With revPBE0, we obtain for Ag2Ga2S3Te in C2 (-0.75% biaxial strain in the (010) plane) a lowest optical phonon at the zone centre (negative if imaginary) of 34.59 cm⁻¹.

With LDA, we obtain for NiSi2 in Fm-3m ((111) biaxial strain, ε = +1.2%) (remark: without LO-TO splitting) a highest zone-center phonon of 337 cm-1.

With SCAN+rVV10, we obtain for alpha-SnS (ε_[010] = -2.25%, uniaxial) a uniaxial stress, positive in tension of -1.170 GPa.

With GGA-PBEsol, we obtain for CrB-type YSi a resistivity at 300 K of 23 μΩ cm. When YSi (Cmcm) is measured, the resistivity is 51 μΩ cm (293 K).

With optB88-vdW, we obtain for 1T-HfS2 (at a pressure of 8 GPa) a lowest optical phonon at the zone centre (negative if imaginary) of 175.9 cm⁻¹.

Calculations on InAlSe3 in C2/m with SCAN (remark: doubtful: it includes the strain energy of another functional's geometry) yield a formation energy of -0.7 eV/atom.

Calculations on V5Zn in Cmmm with r²SCAN yield a density of states within about 0.4 eV of the Fermi level of 1.054 states/eV per atom.

Calculations on LaFe2P2 in I4/mmm (at a pressure of 6 GPa) with r²SCAN yield a volume of 15 Å³/atom.

With SOGGA, we obtain for AlInGaAsP2 in C2221 a Vickers hardness (empirical estimate) of 5.879 GPa, a longitudinal speed of sound in a polycrystal of 5.460 km/s, a transverse speed of sound in a polycrystal of 3.010 km/s and an elastic Debye temperature of 354.1 K.

With GGA-PBEsol, we obtain for CaCd5P4 in P-3m1 (using the CaMg5P4 cell parameters) a density of states within about 0.2 eV of the Fermi level of 0.092 states/eV per atom.

Calculations on Ti4Ni4In2BiSb in I-4 with CHGNet 0.3.0 (machine-learned potential) yield a volume of 18 Å³/atom.

With PET-MAD-S 1.6 (machine-learned potential), we obtain for Fr2ZnTe2 in Ibam a volume of 45 Å³/atom.

Calculations on SnSi6C in P3m1 (at a pressure of 15 GPa) with HSE yield a lowest optical phonon at the zone centre (negative if imaginary) of -28.02 cm⁻¹.

With DD-r2SCANH, we obtain for Ti2Ge3C5 in P3m1 (using the Ti2Si3C5 cell parameters) a calculated band gap of 1.6 eV.

Calculations on Al3BP4 in P-4m2 with GGA-PBEsol (remark: without LO-TO splitting) yield a highest zone-center phonon of 627 cm-1.

Calculations on MgLaGe2 in P4/mmm with optPBE-vdW (remark: without LO-TO splitting) yield a highest zone-center phonon of 202 cm-1.